r²SCAN predicts that Sn4Ge7Si (space group P3m1) (-3% biaxial strain in the (0001) plane) has a mean density of states in a window of roughly ±0.4 eV centred on E_F of 0.168 states/eV per atom and an average in-plane normal stress (+ tensile, − compressive) of -4.347 GPa.
r²SCAN predicts that MgInGa4O8 (space group F-43m) has a mean density of states in a window of roughly ±0.4 eV centred on E_F of 0.093 states/eV per atom, a maximum zone-centre vibrational frequency of the computational cell of 654.8 cm⁻¹ and an energy of mixing ΔE_mix (reference states: MgGa5O8 and MgIn5O8, both in space group F-43m) of -1.386 meV per atom.
r²SCAN predicts that WIn2AsO8 (space group Cmmm) (in the unit cell of WIn2SbO8) has a mean density of states in a window of roughly ±0.4 eV centred on E_F of 0.103 states/eV per atom.
HSE predicts that MnWPt10 (space group C2/m) (remark: not the ground state; doubtful) has a mean density of states in a window of roughly ±0.4 eV centred on E_F of 0.596 states/eV per atom.
GGA-PBEsol gives Si3Sb4 (space group Fd-3m) a mean density of states in a window of roughly ±0.4 eV centred on E_F of 0.598 states/eV per atom.
vdW-DF gives Pt4Rh6LiAu (space group I4/mmm) a mean density of states in a window of roughly ±0.4 eV centred on E_F of 1.395 states/eV per atom.
HSE predicts that TaMoN2 (space group P-6) has a mean density of states in a window of roughly ±0.4 eV centred on E_F of 0.351 states/eV per atom.
r²SCAN+rVV10 gives SrIrZnCd (space group Cm) a mean density of states in a window of roughly ±0.4 eV centred on E_F of 0.474 states/eV per atom and an energy of mixing ΔE_mix (reference states: SrIrZn2 and SrIrCd2, both in space group R3m) of 66.04 meV per atom.
MS1 gives A15 Nb3Bi a mean density of states in a window of roughly ±0.4 eV centred on E_F of 0.600 states/eV per atom.
r²SCAN predicts that Sn2Pb5Si (space group R3m) has a mean density of states in a window of roughly ±0.4 eV centred on E_F of 0.216 states/eV per atom, a G_VRH of 15.53 GPa, a Hill-averaged Young's modulus of 40.56 GPa, a stiffness matrix element C11 of 57.50 GPa, a stiffness matrix element C12 of 24.15 GPa and a stiffness matrix element C13 of 21.64 GPa.
r²SCAN gives AlCu3 (space group R-3m) a mean density of states in a window of roughly ±0.4 eV centred on E_F of 0.291 states/eV per atom and a maximum zone-centre vibrational frequency of the computational cell of 307.8 cm⁻¹.
HSE predicts that Ca4LaYN4 (space group P2/m) has a mean density of states in a window of roughly ±0.4 eV centred on E_F of 0.132 states/eV per atom, a maximum zone-centre vibrational frequency of the computational cell of 540.0 cm⁻¹ and an energy of mixing ΔE_mix (reference states: Ca2LaN2 and Ca2YN2, both in space group R-3m) of 15.89 meV per atom.